Simulation summary

Compound, Case, Theory, Remark, Principal ¹⁸¹Ta hyperfine value (smallest in size) [MHz], Principal ¹⁸¹Ta hyperfine value (middle in size) [MHz], Principal ¹⁸¹Ta hyperfine value (largest in size) [MHz]
m-hafnium oxide, "Sn–Ta defect pair (SnHf–TaHf), charge 0, spin 1/2, about C1 symmetry, nucleus: Ta with 7 O at 1.92 to 2.21 Å, part of the defect, 3.45 Å from the atom with the most spin", HSE06, "transition-metal guests' couplings missed their lab check; this charge is never the stable one; much of the isotropic part may be the PAW potential's error; the PAW potential made test molecules' isotropic parts too large; the orbital term is left out, and may be large; the isotropic part lacks core polarization; in a test radical the isotropic part was over 25% off the all-electron value", -45.2, -67.4, -73.6